Computed values

According to hybrid DFT (HSE06), the cubic potassium germanium fluoride(111) surface (film thickness 14.2 Å) has a mean NN distance of 2.044 Å, a slab thickness d between the centres of the outermost atoms of 11.65 Å and a shortest interatomic distance of 1.793 Å.
At the DFT (PBEsol) level, PtRh₃Al₄ (space group Im3̄m) shows a formation energy from the elements of -1.0 eV/atom.
At the DFT (r2SCAN) level, the Rh₂B(001) surface (space group Pnnm) (film thickness 4.7 Å) shows a specific surface energy of 2.7 J/m².
At the DFT (PBEsol) level, Sb on the Ge site (site 9 of 11) in SnGe₁₁ (space group P1) (on 1 of 33 sublattice sites) shows a N(E) within ~0.4 eV of E_F of 0.186 states/eV per atom.